DFT results

Ag at the Σ3 (112)[1-10] symmetric tilt grain boundary in fcc Ir, 1.38 solute atoms per nm²; r²SCAN (remark: this method missed its lab check); minimum segregation energy over all sites, relative to the most stable bulk Ir site (negative if bound) -0.45 eV